Calculated properties

crystal & space group & theory & elastic constant C$_{46}$ [GPa] \\
\hline
AgV$_{3}$O$_{8}$ & P2$_{1}$/m, No. 11 & r2SCAN meta-GGA & 7.4 \\